First-principles data

Q: What does GGA-PBEsol give for Cu substituting for Ru in YRu4P2 (P42/mnm) (1 in 16)?
A: The substitution energy E<sub>sub</sub> is 0.53 eV.

Task: estimate the LDA result for Sb<sub>Te</sub> (site 2 of 4) in a sheet of TaMoTe<sub>4</sub> (1 in 24) (remark: doubtful: it includes the strain energy of another functional's geometry).
Answer: substitution energy E<sub>sub</sub> 0.94 eV

Task: estimate the HSE result for Al<sub>Zn</sub> in Y<sub>2</sub>Co<sub>2</sub>Zn (P4/mbm, #127) (1 in 6) (remark: doubtful: it relaxed to a cell whose proportions differ from the given one's by over 8%).
Answer: substitution energy E<sub>sub</sub> -11.05 eV

Q: What does MS1 give for Ge<sub>As</sub> (site 2 of 3) in ordered GaP<sub>0.125</sub>As<sub>0.625</sub>Sb<sub>0.25</sub> (Pmm2, #25) (1 in 10) (remark: doubtful: it includes the strain energy of another functional's geometry)?
A: The substitution energy E<sub>sub</sub> is 1.15 eV.

Q: What does GGA-PBEsol give for Mo<sub>Si</sub> in Mg<sub>2</sub>SiO<sub>4</sub> (magnesium orthosilicate) (P-3m1, #164) (1 in 6)?
A: The substitution energy E<sub>sub</sub> is 5.21 eV.

Task: estimate the BEEF-vdW result for Cd substituting for Ta (site 2 of 2) in 4Hb-TaS2 (P63/mmc) (1 in 12).
Answer: substitution energy E<sub>sub</sub> 3.62 eV

Task: estimate the MACE-MPA-0 (machine-learned potential) result for Ni substituting for Fe in FeCo2AlC (P2/m) (1 in 6).
Answer: substitution energy E<sub>sub</sub> 0.09 eV

Task: estimate the PET-MAD-S 1.6 (machine-learned potential) result for Si<sub>C</sub> in Hf<sub>4</sub>C<sub>2</sub>SbTe (P-6m2, #187) (1 in 8).
Answer: substitution energy E<sub>sub</sub> 1.91 eV

Task: estimate the PET-OMat-S (machine-learned potential) result for S<sub>Cl</sub> (site 2 of 2) in NiCl<sub>2</sub> (nickel chloride) (P6<sub>3</sub>mc, #186) (1 in 16) (remark: doubtful: it includes the strain energy of another functional's geometry).
Answer: substitution energy E<sub>sub</sub> 1.57 eV

Task: estimate the PET-OMat-S (machine-learned potential) result for Lu substituting for Mn in Heusler Co2MnGa (Fm-3m) (1 in 8).
Answer: substitution energy E<sub>sub</sub> 0.35 eV

Task: estimate the r2SCAN+D3(BJ)-ATM result for Bi<sub>Te</sub> (site 1 of 3) in a sheet of ordered PtS<sub>0.5</sub>Se<sub>0.75</sub>Te<sub>0.75</sub> (1 in 6).
Answer: substitution energy E<sub>sub</sub> 0.24 eV

Task: estimate the HSE result for Te<sub>Cd</sub> in chalcopyrite cadmium tin phosphide (I-42d, #122) (1 in 8) (remark: doubtful: it includes the strain energy of another functional's geometry).
Answer: substitution energy E<sub>sub</sub> 2.71 eV